DFT results

| compound | symmetry | system | theory | remark | result | experiment |
|---|---|---|---|---|---|---|
| Ag2GeS2Te | Imm2 | - | SevenNet-l3i5 (machine-learned potential) | - | cell volume per atom 26.3 Å³/atom | - |
| HgZn4Te5 | I-4m2 | Bi substituting for Te (site 1 of 3), 1 in 25 | r2SCAN+D3(BJ) | doubtful | total spin magnetic moment of the cell 0.284 Bohr magnetons; highest spin magnetic moment among all atomic sites 0.044 Bohr magnetons | - |
| V4MoPt5 | P4/mmm | (110) surface, 7.6 Å film | DFT-r2SCAN | - | work function 4.83 eV | - |
| Rb2KAu3Bi2 | R-3m | Te substituting for Bi, 1 in 8 | DFT-r2SCAN | - | a-axis lattice constant 6.550 Å; lattice parameter c 22.36 Å; mean dopant-site bond length (CN = 3) 3.069 Å; relative variation of the volume per atom 1.700 % | - |
| GaAl2Pt3Zr3 | Amm2 | - | optB88-vdW | doubtful: it includes the strain energy of another functional's geometry | E_form -1.04 eV/atom | - |
| WSi2C3 | I-4m2 | (100) slab, 6.2 Å film | DFT-HSE06 | - | calculated bandgap energy 0.39 eV | - |
| CaZnO2 | Pnma | Ag substituting for Ca, 1 in 8 | DFT-HSE06 | - | substitution energy E_sub 7.09 eV | - |
| Sm2CN2O2 | P-3m1 | (11-20) slab, 9.5 Å film | DFT-PBEsol | - | highest spin magnetic moment among all atomic sites 4.950 Bohr magnetons | - |
| FeLa2NaO6 | R-3 | Ti at the La position, 1 in 6 | DFT-PBEsol | - | total spin magnetic moment of the cell 8 Bohr magnetons; highest spin magnetic moment among all atomic sites 2.080 Bohr magnetons | - |
| 1T-NbS2 | - | vanadium at the Nb position, 1 in 9 | DFT-r2SCAN | - | DOS within ~0.4 eV of EF 0.441 states/eV per atom; spin polarization near the Fermi level 1.38 %; highest spin magnetic moment among all atomic sites 1.746 Bohr magnetons | - |
| YB2C2 | I4/mcm | (101) slab, 12.7 Å film | WC | doubtful: it includes the strain energy of another functional's geometry | E_surf 2.02 J/m^2 | - |
| Ga3La3Ge | Imm2 | (010) slab, 8.8 Å film | DFT-PBEsol | - | work function 3.42 eV | - |
| NaLi2Nb3Rh3In3 | Imm2 | - | DD-PBE0 | - | calculated bandgap energy 0.71 eV | - |
| LaIrAl2 | R3m | Ni substituting for Ir, 1 in 16 | vdW-DF2 | doubtful: it includes the strain energy of another functional's geometry | substitution energy E_sub 1.15 eV | - |
| SnCsS3 | - | film, in (110) orientation,, about 7 Å thick, with Te for the outermost S | WC | - | conduction band minimum below the vacuum level 3.37 eV | - |
| Ru2MnTa3 | P4/mmm | (110) slab, 4.3 Å film | MACE-MPA-0 (machine-learned potential) | - | E_surf 2.12 J/m^2 | - |
| Mo5NbTa2 | I4/mmm | Sc at the Nb position, 1 in 4 | DFT-HSE06 | - | DOS within ~0.4 eV of EF 0.553 states/eV per atom | - |
| NbGaO4 | C2/m | Pb at the Ga position, 1 in 6 | DFT-PBEsol | - | calculated largest Eg near the Fermi energy 1.801 eV; calculated HOMO-LUMO gap 0.148 eV | - |
| Ni8MoV | P4/m | - | HISS | - | polycrystalline longitudinal sound velocity 6.259 km s⁻¹; isotropic aggregate VS 3.094 km s⁻¹; Debye temperature ΘD from the average sound velocity 467.4 K | - |
| 3C-GaP | - | Bi at the P position, 12.5% Bi | DFT-HSE06 | - | calculated largest Eg near the Fermi energy 1.134 eV; calculated HOMO-LUMO gap 1.134 eV | undoped GaP (sphalerite, F-43m): band gap 2.24 eV (298 K) |
| Pt6Co7 | R-3m | - | MEAM (force field) | - | cell volume per atom 12.5 Å³/atom | - |
| ZnSn2 | Fm-3m | - | vdW-DF-cx | doubtful | DOS within ~0.4 eV of EF 0.314 states/eV per atom | - |
| CuPdLaCa | Amm2 | Ba at the La position, 1 in 6 | PET-MAD-S 1.6 (machine-learned potential) | - | substitution energy E_sub 0.60 eV | - |
| IrCuLaGe2 | I-4m2 | Co at the Ir position, 1 in 5 | DFT-PBEsol | - | substitution energy E_sub 0.26 eV | - |
| WSi3C4 | Cm | (010) surface, 7.7 Å film | PET-OMAD-S (machine-learned potential) | - | E_surf 2.26 J/m^2 | - |
| Al4GaP2As3 | Imm2 | (100) slab, 4.0 Å film | DFT-HSE06 | - | E_surf 0.67 J/m^2 | - |
| AlGa5N6 | Pm | neutral O interstitial defect, 24-atom cell, from the pure elements | optB88-vdW | doubtful: it includes the strain energy of another functional's geometry | energy of formation 1.49 eV | - |
| Si8C7Ge | F-43m | neutral Si-on-C antisite (site 1 of 2), 64-atom cell, from the pure elements | DFT-PBEsol | - | energy of formation 2.08 eV | - |
| LaBiPbSnO6 | R3 | - | PBEsol+D3 | - | hole eff. mass (directional harmonic avg.) 3.005 m_e | - |
| NbMo2 | P-3m1 | (10-10) surface, 11.6 Å film | DFT-r2SCAN | - | DOS within ~0.2 eV of EF 0.715 states/eV per atom | - |
| Bi2Ge3O9 | P63/m | - | GW (G0W0@r2SCAN) | - | calculated largest Eg near the Fermi energy 5.298 eV; calculated HOMO-LUMO gap 5.298 eV | - |
| Sn2Sc2Mg | P4/mbm | (100) slab, 3.7 Å film | DFT (LDA) | doubtful: it includes the strain energy of another functional's geometry | E_surf 1.28 J/m^2 | - |